Calculated properties

DD-PBE0 on HSE06 geometries run on HfO2 (space group Pca21), F on O's site next to Si on Hf's site, charge 0, spin 1/2, on the O site with 3 Hf at a mean 2.10 Å, about C1 symmetry, nucleus: Hf with 7 O at 2.02 to 2.26 Å, 3.39 Å from the atom with the most spin (remark: this charge is never the stable one; the electron may be partly the host's own; the isotropic part lacks core polarization) finished: isotropic ¹⁷⁷Hf hyperfine coupling a = 15.7 MHz, axial ¹⁷⁷Hf hyperfine coupling b (A∥ = a + 2b) = 1.03 MHz